Task: estimate the DFT-PBEsol result for the (100) facet of PtIr2 in No. 139 (8.2 Å film).
Answer: density of states within about 0.2 eV of the Fermi level 1.325 states/eV per atom